Formula  Symmetry  Case  Method  Result
ZrTiSi2  Pmmm  -  WC  DOS within ~0.4 eV of E_F 0.573 states/eV per atom
Ca2Rh2SiGeN2  P4mm  1 + 1 superlattice  HSE06  calculated energy band gap 0.00 eV